According to PBE+D3(BJ), In₂SbAsSeTe₅ [No. 6] has a shortest bond length from Te to its first coordination sphere of 2.781 Å and a longest Te–neighbour distance in the first coordination sphere of 3.098 Å.
At the DFT-PBEsol level, HgCdMg₂Te₄ [No. 8] shows a shortest bond length from Te to its first coordination sphere of 2.781 Å and a longest Te–neighbour distance in the first coordination sphere of 2.833 Å.
According to PBE+D3(BJ), BiSbSeTe₂ [No. 12] has a shortest bond length from Te to its first coordination sphere of 2.966 Å and a longest Te–neighbour distance in the first coordination sphere of 3.065 Å.
According to r2SCAN+rVV10, Ge2SeTe [P21/m] has a shortest bond length from Te to its first coordination sphere of 2.794 Å and a longest Te–neighbour distance in the first coordination sphere of 3.400 Å.